Task: estimate the DFT (r2SCAN) result for Au₆PtAg (I4/mmm) ((110) biaxial strain, ε = +0.75%).
Answer: volume 17.3 Å³/atom